Relaxed structures from a DFT study of Cd on Al's site in Al7BN8 (Cm)

They can include metastable forms and reference structures, such as a clean host or a free molecule. Learned potentials proposed many of the starting structures, and made any amorphous part.

A periodic cell (Al41B6CdN48, charge +1, atomic moments summing to 1.4 μB), relaxed in r2SCAN:
96
Lattice="9.7657 0 0.0055 4.8829 -9.1373 0.0027 -0.0177 0 -10.5579" pbc="T T T"
N 12.896 -6.074 -10.548
Al 9.886 -3.051 -10.526
Al 4.862 -3.04 -10.546
N 8.011 -3.03 -10.536
N 3.138 -0.007 -10.53
Al 5.01 -0.007 -10.549
N 5.537 -7.648 -9.878
Al 7.372 -7.58 -9.812
N 10.396 -7.583 -9.689
Al 12.257 -7.573 -9.719
Al 7.371 -4.521 -9.66
Al 7.36 -1.548 -9.651
Al 2.483 -4.604 -9.647
N 10.367 -4.604 -9.635
N 5.492 -4.541 -9.637
Al 2.476 -1.483 -9.625
N 5.476 -1.542 -9.624
N 10.368 -1.499 -9.617
N 8.058 -7.236 -8.09
Al 9.916 -7.552 -7.908
Al 9.821 -4.563 -7.871
Al 4.949 -4.539 -7.862
Al 9.806 -1.611 -7.854
Cd 5.045 -7.682 -7.828
N 12.555 -7.423 -7.791
N 3.038 -4.711 -7.804
N 7.919 -4.333 -7.812
N 7.905 -1.608 -7.802
Al 4.96 -1.502 -7.849
N 3.043 -1.458 -7.729
N 10.37 -9.092 -7.008
N 10.59 -6.057 -6.992
B 12.202 -6.044 -6.974
Al 7.383 -5.914 -6.956
Al 2.483 -3.138 -6.952
N 10.419 -3.101 -6.982
N 5.7 -3.002 -7.009
B 7.324 -3.017 -6.997
Al 7.339 -0.012 -6.959
N 5.58 -5.898 -6.866
N 0.922 -0.308 -6.839
B 2.355 -0.527 -6.705
N 12.739 -6.097 -5.378
N 7.858 -3.05 -5.403
N 2.993 -0.1 -5.371
N 8.029 -6.109 -5.255
Al 9.755 -3.075 -5.267
Al 4.889 -0.019 -5.267
N 8.006 -0.009 -5.257
Al 4.871 -6.075 -5.223
Al 9.9 -6.105 -5.238
N 3.131 -3.077 -5.238
Al 5.013 -3.056 -5.25
Al 0.105 -0.05 -5.181
N 10.375 -7.66 -4.36
Al 12.257 -7.653 -4.353
N 5.495 -7.609 -4.363
Al 7.369 -7.606 -4.379
Al 7.374 -4.605 -4.359
N 5.501 -1.507 -4.355
Al 7.375 -1.509 -4.356
Al 2.491 -4.558 -4.338
N 5.5 -4.578 -4.324
N 10.382 -4.561 -4.348
Al 2.484 -1.635 -4.284
N 10.373 -1.603 -4.312
Al 4.973 -7.634 -2.572
Al 9.837 -7.612 -2.582
Al 9.846 -4.584 -2.576
Al 4.956 -4.538 -2.569
Al 4.971 -1.542 -2.572
Al 9.83 -1.547 -2.558
N 12.815 -7.748 -2.52
N 7.923 -7.509 -2.539
N 7.933 -4.681 -2.537
N 3.044 -4.44 -2.504
N 3.057 -1.676 -2.486
N 7.92 -1.401 -2.521
N 5.716 -6.072 -1.775
B 7.341 -6.059 -1.758
N 0.671 -0.034 -1.753
N 10.439 -6.099 -1.734
Al 12.275 -6.094 -1.715
B 2.46 -3.056 -1.696
N 10.597 -3.063 -1.712
N 5.551 -3.041 -1.694
Al 7.387 -3.045 -1.702
Al 2.506 -0.02 -1.71
N 5.713 -0.003 -1.745
B 7.339 -0.007 -1.734
N 7.888 -6.034 -0.206
N 2.983 -3.042 -0.088
N 7.867 -0.01 -0.129
Al 5.017 -6.063 -0.025
Al 9.779 -6.079 -0.029
Al 9.765 -0.032 -0.043

A periodic cell (Al41B6CdN48, charge +3, atomic moments summing to 1.4 μB), relaxed in r2SCAN with forces of up to 0.28 eV/Å left:
96
Lattice="9.7657 0 0.0055 4.8829 -9.1373 0.0027 -0.0177 0 -10.5579" pbc="T T T"
Al 4.833 -3.059 -10.543
N 8 -3.056 -10.546
Al 9.872 -3.04 -10.515
N 3.115 -0.008 -10.493
Al 12.075 -7.657 -10.019
N 10.247 -7.581 -9.734
Al 8.146 -7.52 -9.743
Al 7.308 -1.618 -9.652
Al 2.459 -4.592 -9.611
N 5.456 -4.579 -9.604
N 10.367 -4.579 -9.612
Al 7.358 -4.544 -9.643
N 5.45 -1.575 -9.616
Al 2.469 -1.484 -9.591
N 10.352 -1.482 -9.585
N 4.402 -7.897 -9.166
N 13.094 -7.976 -8.423
N 8.154 -7.155 -7.991
Cd 6.07 -7.791 -7.854
Al 9.795 -4.545 -7.86
Al 9.943 -7.503 -7.835
Al 4.969 -4.556 -7.807
N 7.918 -4.28 -7.811
N 7.903 -1.67 -7.827
Al 9.79 -1.647 -7.824
Al 4.981 -1.486 -7.831
N 3.035 -4.705 -7.741
N 3.073 -1.447 -7.714
N 10.486 -9.054 -7.044
N 10.685 -6.011 -6.967
N 10.434 -3.115 -6.961
N 5.699 -2.999 -7.001
B 7.336 -3.009 -7.012
Al 7.441 -0.073 -7.037
N 5.631 -5.937 -6.893
Al 7.453 -5.816 -6.918
Al 2.494 -3.074 -6.924
N 0.938 -0.413 -6.774
B 12.128 -5.663 -6.741
B 2.388 -0.572 -6.644
N 12.745 -6.023 -5.396
N 7.865 -3.03 -5.406
N 3.024 -0.082 -5.352
Al 9.806 -9.136 -5.293
N 12.898 -9.1 -5.31
Al 4.903 -6.074 -5.26
N 8.046 -6.064 -5.214
Al 9.893 -6.068 -5.205
N 3.133 -3.033 -5.214
Al 5.018 -3.043 -5.243
Al 9.76 -3.041 -5.245
Al 0.099 -0.028 -5.168
N 5.497 -7.595 -4.351
Al 7.379 -7.579 -4.374
N 10.374 -7.635 -4.38
Al 12.242 -7.628 -4.392
N 5.502 -1.491 -4.37
Al 7.372 -1.488 -4.398
N 5.488 -4.58 -4.315
Al 7.364 -4.574 -4.344
Al 2.498 -4.483 -4.295
N 10.397 -4.525 -4.335
Al 2.479 -1.593 -4.255
N 10.368 -1.563 -4.267
N 12.791 -7.719 -2.568
Al 4.933 -7.62 -2.576
Al 9.81 -7.607 -2.612
Al 4.956 -4.541 -2.555
Al 9.811 -4.548 -2.592
Al 4.927 -1.554 -2.604
N 7.896 -1.405 -2.565
N 7.895 -7.495 -2.515
N 7.898 -4.686 -2.524
N 3.045 -4.398 -2.486
Al 9.812 -1.514 -2.527
N 3.013 -1.647 -2.446
N 10.427 -6.08 -1.788
Al 12.253 -6.058 -1.797
B 7.277 -0.096 -1.809
N 5.66 -0.014 -1.803
Al 7.348 -9.119 -1.659
N 5.682 -6.111 -1.681
B 7.35 -6.074 -1.735
B 2.437 -3.031 -1.678
N 5.527 -3.034 -1.687
Al 7.364 -3.047 -1.712
N 10.574 -3.043 -1.694
N 5.496 -9.105 -1.623
N 7.72 -0.107 -0.278
N 7.896 -6.03 -0.214
Al 9.82 -5.954 -0.105
N 2.962 -3.043 -0.056
Al 5.024 -0.11 -0.058
N 12.804 -6.078 -0.025
Al 4.873 -5.983 -0.016
Al 9.57 -0.157 -0.011

A periodic cell (Al41B6CdN48, atomic moments summing to 0.7 μB), relaxed in r2SCAN with forces of up to 0.29 eV/Å left:
96
Lattice="9.7657 0 0.0055 4.8829 -9.1373 0.0027 -0.0177 0 -10.5579" pbc="T T T"
N 12.898 -6.08 -10.541
Al 9.887 -3.05 -10.523
Al 4.865 -3.042 -10.542
N 8.013 -3.024 -10.538
N 3.143 -0.005 -10.531
Al 5.013 -0.001 -10.546
N 5.56 -7.645 -9.897
Al 7.39 -7.563 -9.783
N 10.395 -7.584 -9.687
Al 12.259 -7.575 -9.678
Al 7.374 -4.521 -9.659
Al 2.481 -4.61 -9.641
N 10.364 -4.604 -9.634
N 5.493 -4.544 -9.637
Al 2.479 -1.479 -9.623
N 5.476 -1.541 -9.623
Al 7.361 -1.542 -9.646
N 10.369 -1.5 -9.614
N 8.04 -7.25 -8.085
Al 9.865 -7.559 -7.903
Al 9.813 -4.57 -7.865
Al 4.948 -4.538 -7.858
Cd 5.072 -7.678 -7.824
N 12.597 -7.448 -7.787
N 3.037 -4.719 -7.805
N 7.915 -4.317 -7.81
N 7.898 -1.601 -7.8
Al 9.797 -1.614 -7.85
Al 4.954 -1.498 -7.846
N 3.037 -1.465 -7.731
N 10.364 -9.098 -7.003
Al 12.217 -9.121 -6.969
N 10.584 -6.061 -6.995
B 12.193 -6.081 -6.993
Al 7.402 -5.929 -6.987
Al 2.482 -3.145 -6.957
N 10.418 -3.104 -6.98
N 5.698 -2.996 -7.011
B 7.33 -3.015 -7.008
N 5.604 -5.872 -6.857
N 0.912 -0.332 -6.826
B 2.352 -0.515 -6.711
N 12.742 -6.104 -5.379
N 7.859 -3.045 -5.401
N 2.989 -0.102 -5.363
N 8.032 -6.103 -5.258
Al 5.013 -3.053 -5.255
Al 9.755 -3.076 -5.267
Al 4.887 -0.019 -5.271
N 7.999 -0.011 -5.254
Al 4.873 -6.074 -5.235
Al 9.9 -6.103 -5.248
N 3.129 -3.078 -5.238
Al 0.096 -0.056 -5.181
N 10.374 -7.658 -4.359
Al 12.256 -7.653 -4.356
N 5.495 -7.611 -4.369
Al 7.371 -7.601 -4.389
Al 7.37 -4.605 -4.372
Al 7.371 -1.508 -4.36
Al 2.493 -4.565 -4.346
N 5.495 -4.574 -4.324
N 10.384 -4.561 -4.345
Al 2.482 -1.634 -4.287
N 10.37 -1.607 -4.303
N 5.495 -1.508 -4.35
Al 4.976 -7.63 -2.576
Al 9.836 -7.611 -2.584
Al 9.842 -4.583 -2.577
Al 4.953 -4.539 -2.569
Al 4.967 -1.539 -2.568
Al 9.826 -1.546 -2.553
N 12.816 -7.747 -2.52
N 7.924 -7.508 -2.547
N 7.929 -4.675 -2.548
N 3.04 -4.442 -2.506
N 3.052 -1.674 -2.486
N 7.916 -1.401 -2.519
N 5.716 -6.068 -1.782
B 7.349 -6.051 -1.751
N 0.671 -0.032 -1.756
N 10.44 -6.099 -1.738
Al 12.276 -6.098 -1.705
B 2.461 -3.058 -1.695
N 10.597 -3.063 -1.712
N 5.547 -3.04 -1.694
Al 7.385 -3.047 -1.702
Al 2.507 -0.011 -1.703
N 5.715 -0.002 -1.745
B 7.343 -0.004 -1.726
N 7.891 -6.028 -0.223
N 2.983 -3.045 -0.09
N 7.874 -0.006 -0.128
Al 5.023 -6.069 -0.026
Al 9.778 -6.085 -0.028
Al 9.775 -0.023 -0.038

A periodic cell (Al41B6CdN48, charge +2, atomic moments summing to 0.7 μB), relaxed in r2SCAN with forces of up to 0.34 eV/Å left:
96
Lattice="9.7657 0 0.0055 4.8829 -9.1373 0.0027 -0.0177 0 -10.5579" pbc="T T T"
Al 4.802 -6.119 -10.482
Al 4.829 -3.088 -10.531
N 7.98 -3.07 -10.545
Al 9.852 -3.035 -10.514
Al 9.565 -0.1 -10.547
N 3.128 -0.015 -10.499
Al 12.107 -7.648 -9.995
N 10.241 -7.581 -9.742
Al 8.126 -7.532 -9.729
Al 7.31 -1.616 -9.658
Al 2.436 -4.584 -9.614
N 5.432 -4.619 -9.608
Al 7.335 -4.564 -9.647
N 10.345 -4.568 -9.607
N 5.449 -1.591 -9.616
Al 2.461 -1.477 -9.592
N 10.343 -1.484 -9.595
N 4.538 -7.772 -9.338
N 13.171 -7.957 -8.497
N 8.176 -7.159 -7.98
Cd 6.048 -7.802 -7.893
Al 9.782 -4.541 -7.859
Al 9.962 -7.496 -7.841
Al 4.975 -4.575 -7.805
N 7.907 -4.286 -7.807
N 7.908 -1.671 -7.828
Al 9.795 -1.635 -7.831
Al 4.999 -1.479 -7.83
N 3.032 -4.698 -7.735
N 3.08 -1.436 -7.71
N 10.525 -9.043 -7.054
Al 7.509 -0.026 -7.08
N 10.689 -6 -6.963
N 10.43 -3.109 -6.963
N 5.694 -3.001 -7
B 7.331 -3.011 -7.017
N 5.635 -5.942 -6.874
Al 7.448 -5.833 -6.915
Al 2.493 -3.065 -6.927
N 0.946 -0.417 -6.759
B 12.127 -5.649 -6.739
B 2.385 -0.563 -6.643
N 12.742 -6.014 -5.396
N 7.862 -3.031 -5.404
N 3.034 -0.08 -5.353
Al 9.823 -9.134 -5.307
N 12.906 -9.095 -5.316
Al 4.907 -6.073 -5.254
N 8.047 -6.067 -5.206
Al 9.894 -6.068 -5.204
N 3.131 -3.029 -5.215
Al 5.018 -3.049 -5.238
Al 9.756 -3.037 -5.246
Al 0.106 -0.023 -5.164
Al 7.377 -7.582 -4.369
N 10.378 -7.636 -4.383
Al 12.248 -7.626 -4.392
N 5.501 -1.491 -4.372
Al 7.372 -1.482 -4.41
N 5.497 -7.591 -4.336
N 5.479 -4.582 -4.294
Al 7.354 -4.577 -4.341
Al 2.496 -4.479 -4.292
N 10.393 -4.521 -4.335
Al 2.479 -1.588 -4.255
N 10.367 -1.563 -4.262
N 12.789 -7.716 -2.567
Al 4.935 -7.621 -2.555
Al 9.806 -7.613 -2.614
Al 9.798 -4.547 -2.591
Al 4.926 -1.562 -2.602
N 7.889 -1.41 -2.57
N 7.895 -7.502 -2.515
N 7.887 -4.689 -2.522
Al 4.953 -4.563 -2.525
N 3.039 -4.396 -2.489
Al 9.807 -1.513 -2.522
N 3.013 -1.648 -2.447
N 10.412 -6.08 -1.806
Al 12.237 -6.052 -1.797
B 7.273 -0.105 -1.797
N 5.655 -0.02 -1.808
Al 7.344 -9.121 -1.657
B 7.335 -6.084 -1.709
Al 7.355 -3.051 -1.712
B 2.433 -3.033 -1.676
N 5.519 -3.04 -1.679
N 10.566 -3.045 -1.692
N 5.496 -9.119 -1.626
N 5.664 -6.123 -1.636
N 7.713 -0.119 -0.277
N 7.908 -6.042 -0.209
Al 9.839 -5.955 -0.108
N 2.955 -3.036 -0.054
Al 5.042 -0.114 -0.053
N 12.738 -6.038 -0.041

A periodic cell (Al41B6CdN48, charge +2, atomic moments summing to 2.1 μB), relaxed in r2SCAN:
96
Lattice="9.7657 0 0.0055 4.8829 -9.1373 0.0027 -0.0177 0 -10.5579" pbc="T T T"
Al 5.011 -0.006 -10.55
N 12.893 -6.074 -10.547
N 8.011 -3.023 -10.537
Al 9.885 -3.047 -10.525
N 3.134 -0.006 -10.526
N 5.552 -7.623 -9.882
Al 7.414 -7.569 -9.813
N 10.385 -7.579 -9.687
Al 12.241 -7.57 -9.721
Al 2.478 -4.6 -9.65
Al 7.378 -4.514 -9.664
N 10.367 -4.598 -9.634
N 5.497 -4.532 -9.645
Al 2.476 -1.484 -9.621
N 5.47 -1.542 -9.624
Al 7.352 -1.548 -9.647
N 10.365 -1.493 -9.606
N 8.056 -7.247 -8.082
Al 9.92 -7.557 -7.903
Al 9.829 -4.564 -7.87
Al 4.933 -4.519 -7.888
Al 4.957 -1.502 -7.85
Cd 5.05 -7.722 -7.812
N 12.574 -7.428 -7.797
N 3.038 -4.712 -7.805
N 7.924 -4.334 -7.815
N 7.899 -1.616 -7.799
Al 9.797 -1.626 -7.847
N 3.042 -1.46 -7.726
N 10.372 -9.097 -7.008
N 10.596 -6.061 -6.993
B 12.205 -6.043 -6.978
Al 7.413 -5.911 -6.964
N 10.42 -3.103 -6.974
N 5.703 -3.015 -7.008
B 7.327 -3.018 -6.99
Al 7.338 -0.018 -6.957
N 5.584 -5.892 -6.889
Al 2.482 -3.14 -6.947
N 0.924 -0.308 -6.839
B 2.363 -0.529 -6.701
N 12.738 -6.101 -5.385
N 7.858 -3.052 -5.403
N 2.992 -0.103 -5.37
N 8.024 -6.112 -5.26
Al 9.756 -3.076 -5.26
Al 4.89 -0.023 -5.266
N 8.005 -0.011 -5.257
Al 4.853 -6.094 -5.218
Al 9.902 -6.106 -5.238
N 3.131 -3.079 -5.235
Al 5.009 -3.054 -5.249
Al 0.098 -0.061 -5.171
N 10.369 -7.662 -4.361
Al 12.248 -7.658 -4.354
N 5.495 -7.616 -4.368
Al 7.373 -7.609 -4.378
Al 7.384 -4.607 -4.36
N 5.501 -1.511 -4.356
Al 7.375 -1.51 -4.354
Al 2.487 -4.559 -4.339
N 5.506 -4.593 -4.349
N 10.379 -4.563 -4.346
Al 2.487 -1.637 -4.279
N 10.376 -1.603 -4.301
Al 4.966 -7.631 -2.577
Al 9.839 -7.609 -2.582
Al 9.846 -4.58 -2.573
Al 4.953 -4.537 -2.58
Al 4.971 -1.538 -2.574
N 12.812 -7.749 -2.521
N 7.923 -7.505 -2.538
N 7.929 -4.685 -2.537
N 3.045 -4.438 -2.506
N 3.054 -1.672 -2.481
Al 9.829 -1.545 -2.547
N 7.921 -1.396 -2.517
N 5.717 -6.076 -1.778
B 7.349 -6.061 -1.763
N 10.439 -6.096 -1.734
Al 12.274 -6.092 -1.719
B 2.46 -3.051 -1.693
N 10.596 -3.058 -1.708
N 5.551 -3.044 -1.705
Al 7.388 -3.044 -1.703
N 0.672 -0.017 -1.729
Al 2.513 -0.014 -1.707
N 5.711 -0.002 -1.743
B 7.337 -0.005 -1.735
N 7.891 -6.028 -0.211
N 2.98 -3.039 -0.09
N 7.86 -0.005 -0.123
Al 9.784 -6.07 -0.031
Al 5.004 -6.029 -0.038
Al 4.877 -3.031 0
Al 9.743 -0.048 -0.029

A periodic cell (Al41B6CdN48, charge -3), relaxed in r2SCAN with forces of up to 0.25 eV/Å left:
96
Lattice="9.7657 0 0.0055 4.8829 -9.1373 0.0027 -0.0177 0 -10.5579" pbc="T T T"
Al 9.864 -9.13 -10.54
N 12.868 -6.084 -10.518
Al 9.887 -3.048 -10.543
N 3.122 -0.032 -10.531
N 5.565 -7.659 -9.86
N 5.483 -4.55 -9.658
Al 7.369 -4.538 -9.709
N 5.504 -1.535 -9.657
Al 7.385 -1.541 -9.704
Al 7.379 -7.663 -9.636
N 10.31 -7.576 -9.644
Al 12.188 -7.558 -9.627
Al 2.49 -4.59 -9.637
N 10.377 -4.59 -9.63
Al 2.488 -1.508 -9.637
N 10.373 -1.508 -9.628
Al 4.949 -4.555 -7.865
Al 9.81 -4.547 -7.856
N 7.92 -4.438 -7.886
N 7.922 -1.612 -7.869
Al 4.953 -1.511 -7.88
Cd 4.864 -7.656 -7.831
N 7.911 -7.748 -7.769
Al 9.84 -7.623 -7.836
N 12.473 -7.451 -7.766
N 3.02 -4.691 -7.804
Al 9.844 -1.563 -7.836
N 3.064 -1.439 -7.81
N 5.688 -3.012 -7.063
B 7.339 -3.042 -7.079
N 10.511 -6.059 -6.983
B 12.141 -6.107 -6.985
Al 7.404 -6.049 -6.952
Al 2.489 -3.058 -6.966
N 10.415 -3.077 -6.961
N 5.505 -0.022 -6.978
Al 7.342 -0.021 -6.961
N 5.613 -5.894 -6.884
N 0.939 -0.21 -6.895
B 2.475 -0.051 -6.945
N 7.838 -3.048 -5.611
N 12.751 -6.101 -5.384
N 3.028 -0.002 -5.355
N 3.163 -3.049 -5.253
Al 5.058 -3.041 -5.27
Al 4.905 -6.053 -5.245
Al 9.883 -6.085 -5.223
N 8.025 -6.048 -5.204
Al 9.708 -3.056 -5.212
Al 0.145 -0.03 -5.233
Al 4.911 -0.017 -5.246
N 8.027 -0.044 -5.24
Al 12.278 -7.667 -4.352
N 5.498 -7.591 -4.357
Al 2.516 -4.541 -4.355
Al 7.385 -7.565 -4.349
N 10.394 -7.64 -4.344
N 5.524 -4.559 -4.327
N 10.418 -4.563 -4.348
Al 7.446 -4.464 -4.28
Al 2.514 -1.564 -4.348
Al 7.463 -1.632 -4.282
N 10.415 -1.557 -4.338
N 5.541 -1.508 -4.347
Al 4.951 -7.652 -2.573
Al 9.824 -7.577 -2.569
Al 5.002 -4.55 -2.567
Al 9.746 -4.503 -2.603
Al 9.738 -1.606 -2.607
Al 5.01 -1.524 -2.572
N 12.802 -7.664 -2.509
N 7.916 -7.567 -2.507
N 3.075 -4.426 -2.508
N 3.081 -1.672 -2.511
N 7.871 -4.905 -2.414
N 7.863 -1.174 -2.411
Al 7.482 -3.041 -1.901
N 0.644 -0.071 -1.768
N 10.563 -9.085 -1.717
B 12.216 -9.056 -1.691
B 7.333 -6.154 -1.689
N 5.681 -6.118 -1.748
N 10.414 -6.045 -1.729
Al 12.256 -6.045 -1.701
N 10.647 -3.054 -1.703
B 2.488 -3.05 -1.719
N 5.597 -3.037 -1.718
Al 2.484 -0.053 -1.704
N 12.743 -9.078 -0.077
N 7.876 -6.122 -0.096
N 3.022 -3.05 -0.105
N 8.034 -3.039 -0.053
Al 5.007 -6.104 -0.007
Al 9.754 -6.074 -0.014
Al 4.922 -3.041 -0.018
Al 9.768 -0.015 -0.039

A periodic cell (Al41B6CdN48, charge -2, atomic moments summing to 0.4 μB), relaxed in r2SCAN with forces of up to 0.23 eV/Å left:
96
Lattice="9.7657 0 0.0055 4.8829 -9.1373 0.0027 -0.0177 0 -10.5579" pbc="T T T"
N 12.88 -6.086 -10.526
Al 9.89 -3.049 -10.531
N 3.132 -0.029 -10.54
Al 4.99 0 -10.543
N 5.573 -7.653 -9.87
Al 7.387 -7.657 -9.651
N 10.316 -7.581 -9.652
Al 7.367 -4.536 -9.675
Al 7.384 -1.544 -9.672
Al 12.193 -7.561 -9.641
Al 2.491 -4.597 -9.639
N 10.376 -4.595 -9.632
N 5.483 -4.544 -9.648
Al 2.489 -1.5 -9.639
N 5.505 -1.539 -9.647
N 10.373 -1.504 -9.629
Al 4.949 -4.554 -7.856
Al 9.813 -4.551 -7.857
Al 4.954 -1.513 -7.87
Cd 4.869 -7.656 -7.841
N 7.915 -7.748 -7.783
Al 9.844 -7.624 -7.843
N 12.478 -7.45 -7.781
N 3.021 -4.692 -7.805
N 7.921 -4.429 -7.848
N 7.923 -1.618 -7.833
Al 9.847 -1.56 -7.837
N 3.065 -1.438 -7.81
Al 7.401 -6.068 -6.962
N 10.515 -6.06 -6.986
B 12.14 -6.105 -6.999
Al 2.492 -3.058 -6.974
N 10.419 -3.077 -6.972
N 5.701 -3.012 -7.038
B 7.334 -3.042 -7.039
B 2.474 -0.058 -6.954
N 5.504 -0.02 -6.976
Al 7.339 -0.004 -6.967
N 5.613 -5.897 -6.881
N 0.939 -0.21 -6.897
N 7.85 -3.049 -5.513
N 12.743 -6.096 -5.386
N 3.021 -0.009 -5.357
Al 4.892 -6.06 -5.252
N 3.15 -3.049 -5.253
Al 5.037 -3.041 -5.266
Al 4.899 -0.011 -5.251
N 8.027 -6.073 -5.217
Al 9.887 -6.09 -5.23
Al 9.738 -3.056 -5.24
Al 0.146 -0.025 -5.238
N 8.026 -0.021 -5.249
Al 12.274 -7.653 -4.357
N 5.496 -7.59 -4.356
Al 7.381 -7.579 -4.357
Al 2.507 -4.541 -4.361
Al 2.504 -1.564 -4.352
N 10.393 -7.642 -4.343
N 5.51 -4.561 -4.326
N 10.402 -4.557 -4.346
Al 7.407 -4.542 -4.327
Al 7.427 -1.556 -4.328
N 10.397 -1.563 -4.336
N 5.529 -1.505 -4.346
Al 4.96 -7.64 -2.574
Al 9.832 -7.589 -2.569
Al 4.979 -4.544 -2.568
Al 9.793 -4.534 -2.588
Al 9.786 -1.577 -2.591
Al 4.987 -1.529 -2.573
N 12.808 -7.699 -2.513
N 7.921 -7.532 -2.513
N 7.894 -4.813 -2.461
N 3.059 -4.433 -2.512
N 3.066 -1.667 -2.513
N 7.888 -1.266 -2.455
N 5.697 -6.094 -1.758
Al 7.442 -3.042 -1.797
N 0.654 -0.053 -1.766
N 10.58 -9.109 -1.727
B 12.22 -9.094 -1.701
B 7.335 -6.117 -1.703
N 10.423 -6.063 -1.726
Al 12.265 -6.067 -1.701
N 10.627 -3.054 -1.706
B 2.482 -3.05 -1.715
N 5.58 -3.036 -1.712
Al 2.492 -0.031 -1.704
N 12.747 -9.103 -0.094
N 7.879 -6.095 -0.114
N 3.01 -3.049 -0.111
Al 5.018 -6.095 -0.008
Al 9.758 -6.078 -0.012
Al 4.91 -3.04 -0.004
N 8.033 -3.039 -0.015
Al 0.008 -0.012 -0.042

A periodic cell (Al41B6CdN48, charge -1), relaxed in r2SCAN with forces of up to 0.26 eV/Å left:
96
Lattice="9.7657 0 0.0055 4.8829 -9.1373 0.0027 -0.0177 0 -10.5579" pbc="T T T"
N 8.015 -3.063 -10.551
Al 4.991 -6.106 -10.545
Al 9.757 -6.06 -10.543
N 12.897 -6.08 -10.548
Al 4.874 -3.082 -10.545
Al 9.874 -3.036 -10.542
N 2.805 -0.002 -10.518
Al 2.48 -4.605 -9.653
Al 7.363 -4.538 -9.651
N 5.433 -7.626 -9.616
Al 7.313 -7.63 -9.624
Al 12.264 -7.569 -9.638
N 5.49 -4.592 -9.639
N 10.373 -4.549 -9.636
Al 7.381 -1.574 -9.641
Al 2.431 -1.512 -9.627
N 10.317 -1.514 -9.613
N 10.444 -7.374 -9.512
N 5.561 -1.767 -9.515
Al 4.956 -4.587 -7.864
Al 9.839 -4.554 -7.862
N 7.91 -7.74 -7.788
Al 4.936 -7.602 -7.842
Al 9.838 -7.6 -7.831
N 12.804 -7.489 -7.771
N 3.035 -4.695 -7.805
N 7.919 -4.45 -7.803
N 7.921 -1.656 -7.774
Al 4.957 -1.541 -7.834
Al 9.82 -1.539 -7.84
N 3.03 -1.404 -7.791
N 5.541 -6.093 -6.987
Al 7.379 -6.091 -6.979
N 10.591 -6.061 -6.981
B 12.214 -6.089 -6.985
Al 2.497 -3.052 -6.981
N 5.708 -3.079 -6.983
B 7.332 -3.055 -6.989
N 10.424 -3.048 -6.984
N 0.818 -0.001 -7.015
B 2.45 -0.004 -7.001
N 5.534 -0.001 -6.997
Al 7.374 -0.003 -6.982
N 12.753 -6.087 -5.389
N 7.871 -3.056 -5.393
N 2.986 -0.004 -5.4
Al 4.883 -6.095 -5.275
N 8.016 -6.087 -5.253
Al 9.89 -6.071 -5.252
N 3.134 -3.056 -5.255
Al 5.008 -3.071 -5.254
Al 9.766 -3.047 -5.272
Al 0.131 -0.002 -5.259
Al 4.885 -0.002 -5.281
N 8.018 -0.003 -5.252
N 5.513 -7.591 -4.369
Al 7.39 -7.586 -4.369
N 10.377 -7.62 -4.391
Al 12.257 -7.644 -4.371
Al 7.38 -4.604 -4.358
Al 2.498 -4.54 -4.361
Al 2.507 -1.557 -4.371
N 10.395 -1.55 -4.367
N 5.495 -1.521 -4.392
Al 7.375 -1.501 -4.373
N 5.5 -4.607 -4.345
N 10.384 -4.535 -4.342
Al 4.96 -7.618 -2.597
Al 9.858 -7.603 -2.602
Al 4.962 -4.563 -2.571
Al 9.844 -4.578 -2.569
Al 4.976 -1.538 -2.604
Al 9.845 -1.523 -2.595
N 7.954 -1.437 -2.551
N 12.834 -7.709 -2.548
N 7.932 -7.5 -2.523
N 7.929 -4.704 -2.519
N 3.046 -4.441 -2.522
N 3.05 -1.644 -2.527
N 5.823 -0.001 -1.988
N 0.623 -0.002 -1.758
B 7.359 -0.002 -1.777
N 5.72 -6.099 -1.74
B 7.348 -6.101 -1.712
N 10.43 -6.091 -1.715
Al 12.272 -6.094 -1.705
Al 7.388 -3.05 -1.707
B 2.465 -3.044 -1.714
N 5.546 -3.05 -1.717
N 10.603 -3.041 -1.736
Al 2.458 -0.003 -1.715
N 7.872 -6.097 -0.118
N 2.989 -3.047 -0.121
N 7.871 -0.003 -0.138
Al 0.022 -0.002 -0.009
Cd 4.97 -0.002 -0.009
